DFT results

At the N12 level, rhombohedral ordered Ba0.25Ca0.75Ge2 in R32, #155 shows a volume per atom of 24.2 Å^3/atom. According to HSE06, hexagonal BFe in P-6m2, #187 (under biaxial strain of +2.25% in the (11-20) plane) has a calculated energy gap of 0.00 eV. In the lab, unstrained BFe (Pnma) shows a band gap of 0 eV (a metal, no gap). At the r2SCAN level, tetragonal CuGa2LiSe4 in I-4, #82 (-0.75% [110] uniaxial strain) shows a cell length c of 11.10 Å, a crystallographic density Dx of 4.883 g cm⁻³, an average distance from each atom to its closest neighbor of 2.429 Å, a d_min(Ga–first shell) of 2.418 Å, a maximum distance from Ga to its first-shell neighbors of 2.428 Å and a mean lateral strain ε_lat of 0.210 %. At the optB88-vdW level, trigonal Ag2BaCaZn2 in P-3m1, #164 shows a calculated energy gap of 0.00 eV.